HSE06 run on TiRuGe in P-62m finished: density of states within about 0.2 eV of the Fermi level = 0.419 states/eV per atom